DFT results

AsH3 adsorption complex on clean Cu(100), molecularly adsorbed at 0.99 per nm² by rev-vdW-DF2 => shortest bond from adsorbate As to surface Cu 2.41 Å
alpha-aluminum(III) oxide, Pt_i defect, overall spin moment 1 μB when the defect charge is +3, 0 μB when it is +2 by r²SCAN (remark: the same atoms are lower as another defect; this method missed its lab check) => transition level above valence band (+3/+2) 2.05 eV, transition level below conduction band (+3/+2) 5.10 eV
gaseous Cu(Me-amd)2⁻, singlet, rearranged, anion of: bis(N,N'-dimethylacetamidinato)copper by ωB97X-D3(BJ) => shortest Cu-N distance 1.889 Å
magnesium monoxide, Ga_Mg-Na_Mg, ground-state configuration in each charge state by HSE (remark: not checked against measurements) => lowest principal value of the elastic dipole (positive if it expands the crystal) (charge 0) 2.6 eV, middle principal value of the elastic dipole (positive if it expands the crystal) (charge 0) 3.9 eV, highest principal value of the elastic dipole (positive if it expands the crystal) (charge 0) 4.0 eV
bare Si(111)-(2×2) surface with adatoms, neutral N atom on Si's site, surface supercell of 1.54 nm² by r²SCAN+rVV10 (remark: this method missed its lab check; includes a rearrangement of the surface) => segregation energy from the sixth atomic layer to an adatom's place (negative if favourable) -0.52 eV, segregation energy from the sixth atomic layer to the top atomic layer (a site that bears an adatom) (negative if favourable) -1.19 eV, segregation energy from the sixth atomic layer to the top atomic layer (a threefold site) (negative if favourable) -2.12 eV, segregation energy from the sixth atomic layer to the second atomic layer (negative if favourable) -1.32 eV, segregation energy from the sixth atomic layer to the third atomic layer (negative if favourable) -0.93 eV
H-terminated Si(100)-(2×1) with one H per dimer atom, reaction Si-H* + InMe2(dmp) → Si-InMe(dmp)* + CH4 (ligand exchange on a hydrogen-ended surface; dmp = 3-dimethylaminopropyl), simulation cell of area 1.18 nm² by r²SCAN+rVV10 (remark: its k-points omit Γ, so the gap may be too wide) => highest occupied level of the slab (before the step, relative to vacuum) -5.26 eV, lowest unoccupied level of the slab (before the step, relative to vacuum) -3.56 eV, highest occupied level of the slab (after the step, with any gaseous product gone, relative to vacuum) -4.37 eV
molybdenum monophosphide [P-6m2, hexagonal], Sc_Mo defect, rich limits from the elemental reference phases or the onset of spontaneous vacancy formation, neglecting secondary compound phases by r²SCAN (remark: not checked against measurements) => solution energy (Mo-rich, Sc from bulk Sc) -0.67 eV, solution energy (P-rich, Sc from bulk Sc) -2.08 eV
gas-phase formation of Ni(CH3O)2 and HCl from Ni(CH3O)Cl and CH3OH by protonolysis by collision-limit rate theory on PBE0-D3(BJ)//ωB97X-D3(BJ) (remark: the same calculation in ωB97M-V missed its lab check on rates; no saddle was found, and the real rate may be far lower) => log10 of an upper bound on the rate constant in cm³ molecule⁻¹ s⁻¹ (100 °C, high-pressure limit) -20.9, log10 of an upper bound on the rate constant in cm³ molecule⁻¹ s⁻¹ (200 °C, high-pressure limit) -18.7, log10 of an upper bound on the rate constant in cm³ molecule⁻¹ s⁻¹ (300 °C, high-pressure limit) -17.3, log10 of an upper bound on the rate constant in cm³ molecule⁻¹ s⁻¹ (400 °C, high-pressure limit) -16.4